{"formula": "La3Pt3InGaSn", "sg": "Pm", "xc": "PET-OMAD-S (machine-learned potential)", "average volume per atom [Å³/atom]": 22.5}